Simulation summary

r2SCAN predicts that PbCu3O6 (No. 12) (remark: the magnetic order is undecided) has a net magnetization of 0.0 μ_B/atom. r2SCAN gives langasite-type Sr3Al3TaSi2O14 a net magnetization of 0.0 μ_B/atom. r²SCAN+rVV10 gives CuMg2InSe4 (No. 121) a net magnetization of 0.0 μ_B/atom. r²SCANh gives Mg16GeC7 (No. 225) a net magnetization of 0.0 μ_B/atom. r2SCAN gives HfNiSi2 (No. 129) (remark: the magnetic order is undecided) a net magnetization of 0.0 μ_B/atom. r2SCAN gives Cs2MgCl4 (No. 139) a net magnetization of 0.0 μ_B/atom. r²SCAN+rVV10 predicts that Cu2PdGa (No. 216) has a net magnetization of 0.0 μ_B/atom. r²SCAN+rVV10 gives PbCN2 (No. 166) a net magnetization of 0.0 μ_B/atom. BEEF-vdW predicts that ThMg15 (P-6m2) has a net magnetization of 0.0 μ_B/atom. r2SCAN gives Pd5TlP (P4/mmm) a net magnetization of 0.0 μ_B/atom. r2SCAN gives Ag2CdZn3Ga2S8 (No. 1) a net magnetization of 0.0 μ_B/atom. r2SCAN gives Hf4PdCu (No. 65) a net magnetization of 0.0 μ_B/atom.